When the (010) surface of Ba2SiO2S2 [P21/m] (12.1 Å film) is calculated with MS-PBEl, the CBM depth below vacuum is 1.4 eV.
We ran SCAN+rVV10 on a (112̄0) slab of Lu₂O₂Se [P6₃/mmc] (7.4 Å film) and found that its CBM depth below vacuum is 2.8 eV.
When a (110) slab of PbO₂ [C2/m] (8.8 Å film) is calculated with HSE, the CBM depth below vacuum is 6.4 eV.
We ran r²SCAN on a (112̄0) slab of LaBaNO [R3m] (7.5 Å film) and found that its CBM depth below vacuum is 0.9 eV.
When a (100) slab of AgLaO [P4/nmm] (10.0 Å film) is calculated with HISS+SOC, the CBM depth below vacuum is 2.2 eV.
When a (110) slab of SnCu₂Tl₂Se₄ [Fmm2] (16.0 Å film) is calculated with HISS (remark: doubtful: the cells may differ in a second way, such as a distortion that only some of them made, so their differences needn't come from the stated change), the CBM depth below vacuum is 4.5 eV.
We ran N12 on a (110) slab of ZrHfO₄ [I4₁/amd] (7.1 Å film) and found that its CBM depth below vacuum is 1.9 eV.
We ran DFT-LDA on a (110) slab of HgGeSe [Pmn2₁] (16.6 Å film) and found that its CBM depth below vacuum is 4.7 eV.